Computed values

Mg3CdF8 [Pmmm] by r2SCAN0 → calculated band-gap energy 8.36 eV
monoclinic Co₅PdNi [Cm], +2% biaxial strain in the (001) plane by DFT (PBE) → a-axis length 8.597 angstrom, length of lattice vector b 2.605 angstrom, unit cell dimension c 7.389 angstrom, density 9.251 g cm⁻³, average nearest-neighbour interatomic distance 2.466 angstrom, shortest bond length from Pd to its first coordination sphere 2.585 angstrom
orthorhombic Na₃LiV₂O₇ [C222₁] by PBE+U → V/N 13.9 A^3/atom
orthorhombic CrAl₂B₂ [Imm2] by mBJ → calculated band-gap energy 0.00 eV
monoclinic ordered Cd₀.₅Zn₀.₅S₀.₂Te₀.₈ [Cm], -1% biaxial strain in the (100) plane by DFT (PBEsol) → a-axis length 35.88 angstrom, length of lattice vector b 4.297 angstrom, unit cell dimension c 7.452 angstrom, density 5.719 g cm⁻³, average nearest-neighbour interatomic distance 2.590 angstrom, shortest bond length from Cd to its first coordination sphere 2.509 angstrom
tetragonal Li₂TaSbO₆ [P4/m], at 3 GPa by PET-OMAD-S (machine-learned potential) → V/N 11.0 A^3/atom
fluorite PrO₂, at 12 GPa by DFT (PBEsol) → lowest ω_opt(Γ) (< 0 if imaginary) 334.8 cm-1
HfZr2TiO8 [C222], -2% biaxial strain in the (001) plane by DFT (LDA) → strain energy E_s 6.411 meV per atom, ⟨σ_∥⟩ (tension positive) -3.768 GPa